Computed values

Formula & Symmetry & System & Functional & Remark & Result \\
\hline
Cl-covered Si(001)-2×1 & - & reaction SiH4(g) + Cl* → SiH3* + HCl(g) (exchange with a surface group; the two bonds swap partners) at a surface Ge atom next to Ge, 2.36 nm² cell & transition-state theory on RPBE//r²SCAN+rVV10 & not checked against measurements; other bonds change too & log₁₀ of the rate of crossing the barrier from the gas, per free site, in s⁻¹, at p = 1 Torr and T = 400 °C -14.7; log₁₀ of the rate of crossing the barrier from the gas, per free site, in s⁻¹, at p = 1 Torr and T = 600 °C -10.5; log₁₀ of the rate of crossing the barrier from the gas, per free site, in s⁻¹, at p = 1 Torr and T = 800 °C -7.9; log₁₀ of the rate of crossing the barrier from the gas, per free site, in s⁻¹, at p = 1 Torr and T = 1000 °C -6.1 \\
rutile cell of 8 TiO2 formula units in which tellurium replaces 1 of the titanium atoms & - & stress-free, space group Cm, the ideal rutile cell's axes a ≤ b & r²SCAN+rVV10 & not checked against measurements; functionals disagree on whether it's polar; the cell is polar, so this may be a frozen ferroelectric's response; undoped rutile TiO2 comes out much too soft; includes local shifts around the defects & ionic polarization calculated from formal charges 3.3 μC cm⁻² \\
gas-phase reaction AsH2(NMe2) → AsH + HNMe2 & - & - & PBE0-D3(BJ) & not checked against measurements & heat of reaction at 298 K (ΔH, negative if exothermic) 126.3 kJ mol⁻¹; entropy of reaction at 298 K and 1 bar 147 J/(mol K) \\
Si(NH2)-NH + HF/H3O⁺ reaction (aq, Si–N cleavage, corner site of the Si4(NH)6 cage model of silicon nitride, other corners bearing H) & - & 3 further explicit waters, etchant at 1 mol/L, its parts already together, direct path with no adduct & r²SCAN-D4/SMD//B3LYP-D4 & this method missed its lab check; the change with temperature is unreliable; ωB97M-V's Si-N barriers are far below those from measured etch rates & log10 of the pseudo-first-order Eyring rate constant per bond in s⁻¹ at 80 °C and 1 mol/L preassociated etchant 11.1 \\
α-cristobalite SiO2(101) with 4.9 single silanols per nm² & - & band of the bend of OH bonded to Si (mixed with the Si-O stretch of OH bonded to Si; the lower in wavenumber of 2 such; one mode per cell) at the reacting site before the step O-H* + Mo(NtBu)2(NMe2)2 → O-Mo(NtBu)2(NMe2)* + HNMe2, 1.6 nm² cell & r²SCAN+rVV10 & such values missed their lab check in r2SCAN+rVV10 & harmonic vibrational wavenumber ν̃ 906 cm⁻¹ \\
BMe3 adsorbed on fluorinated monoclinic HfO2(-111), with 18.3 F per nm² & - & coverage 0.76 per nm², intact & RPBE-D3//r²SCAN+rVV10 & not checked against measurements; the surface is metastable, as it has a lower form & ΔE_ads (negative means binding) -0.33 eV \\
O–Mo pair (neutral atoms, isolated) & - & lowest electronic state found, classical scattering by the repulsive part of the potential, by centre-of-mass energy & scalar-relativistic LDA & not checked against measurements & diffusion cross section at 100 eV 2.45 Å²; diffusion cross section at 300 eV 1.55 Å²; diffusion cross section at 1000 eV 0.792 Å²; diffusion cross section at 3000 eV 0.358 Å² \\
wurtzite AlN & P63mc & interstitial Si, in the lowest form on its migration path & hybrid DFT (HSE06) & depends on the cell's size; a rival form or path lies close; not checked against measurements & charge-state +4 relaxation volume, Fermi level pinned to the valence band edge 6.9 Å³; defect relaxation volume in charge state +4 at E_F = E_CBM 34.9 Å³ \\
3R-MoS2 & R3m & Ta on Mo's site & DD-RSH-CAM + a hydrogenic model with r²SCAN's band mass & spin-orbit coupling matters here, and is left out; less sure for a partly filled d or f shell; this method missed its lab check & (0/−) CTL above the VBM 0.08 eV; (0/−) CTL below the CBM 1.30 eV \\
amorphous In-Ga-Zn oxide (In:Ga:Zn = 3:1:2) & - & In atom (neighbours O at 2.04, 2.15, 2.16 and 2.29 Å; H at 1.85 Å; nearest metal In at 3.22 Å; 1.85 Å from the defect) at an O vacancy holding one H (charge +1; as H on metal; the missing O was bonded to 2 In, 1 Ga and 1 Zn; nearest metals In at 2.0 Å, In at 2.2 Å, Ga at 2.3 Å, Zn at 2.9 Å and Ga at 3.3 Å) & LAK ΔSCF on r²SCAN geometries & not checked against measurements; a learned potential made the glass; without the cell's charged background, about 0.2 eV higher per unit of positive charge & In 3d XPS binding energy shift vs. the mean over In atoms in the defect-free film 0.03 eV \\
YAG (Y3Al5O12) & - & substitutional gallium on the yttrium site (Ga_Y) & r²SCAN with HSE06 band edges + a polaron self-interaction correction & - & 0–0 transition energy for electron capture starting from charge state +1 4.87 eV; reorganization energy for electron capture by the q = +1 defect 1.35 eV; ⟨ħω⟩ (e⁻ capture, initial q = +1) 64 meV; lower bound on the Huang–Rhys factor S for electron capture in charge state +1 21.0; classical barrier for electron capture by multiphonon emission at a center of charge +1 2.28 eV; PL band width W(300 K) for electron capture by the +1 state 0.76 eV \\
gaseous NEtMe & - & name: ethylmethylaminyl radical & B2GP-PLYP-D3(BJ)//ωB97X-D3(BJ) & not checked against measurements; spin-contaminated & vertical ionization potential 9.42 eV \\